Simulation summary

crystal; space group; case; observed; theory; remark; result
SmCoGe; P4/nmm; -; -; PBEsol; -; "DOS within ~0.2 eV of EF 3.402 states/eV per atom; spin polarization P close to the Fermi level 78.66 %; maximum local spin moment 5.494 μ_B"
orthorhombic Ni3Co3MoTa; Amm2; -; -; LDA (VWN); -; DOS within ~0.2 eV of EF 0.635 states/eV per atom
tetragonal Zn2Au2Sr; P4/nmm; -; -; HSE06; -; DOS within ~0.2 eV of EF 0.395 states/eV per atom
trigonal BiRu2O6; P-31m; (0001) in-plane biaxial strain of +3%, no out-of-plane cell relaxation; -; LAK; doubtful: the average over energy may be far from the value at the Fermi level itself, and can even change the other way; DOS within ~0.2 eV of EF 0.776 states/eV per atom
monoclinic AlIn2F6; C2/m; -; -; mBEEF; -; DOS within ~0.2 eV of EF 0.054 states/eV per atom
rhombohedral Pd3Co5; R3m; under an applied pressure of 10 GPa; -; r2SCAN; -; "DOS within ~0.2 eV of EF 0.801 states/eV per atom; spin polarization P close to the Fermi level -64.17 %; maximum local spin moment 2.120 μ_B"
tetragonal UGeSe; I4/mmm; -; ordered moment = 0.3 μB (UGeTe type, for U); HSE06; -; "DOS within ~0.2 eV of EF 0.184 states/eV per atom; spin polarization P close to the Fermi level 10.31 %; maximum local spin moment 1.941 μ_B"
tetragonal PdMoTiHf; P4mm; biaxially strained by +3.6% in the (001) plane; -; LDA+SOC; -; "DOS within ~0.2 eV of EF 0.750 states/eV per atom; avg. Fermi velocity vF 3.374 10⁵ m/s"
monoclinic Hg3Sn2Se2Te3; C2/m; -; -; LDA; -; DOS within ~0.2 eV of EF 0.282 states/eV per atom
rhombohedral Cu6Ir; R-3m; +1% strain along the [0001] axis, no transverse cell relaxation; -; PBEsol; -; "DOS within ~0.2 eV of EF 0.411 states/eV per atom; energy relative to the unstrained structure 1.041 meV atom⁻¹; uniaxial tensile stress (negative in compression) 3.299 GPa"
trigonal AuAcTeO6; P312; cell parameters taken from AcCuTeO6; -; rSCAN; doubtful: a missing or small moment may come from starting with too little spin, or none; DOS within ~0.2 eV of EF 0.897 states/eV per atom
orthorhombic NiPt2Mn3Fe2; Pmm2; -; -; r2SCAN; doubtful; DOS within ~0.2 eV of EF 0.635 states/eV per atom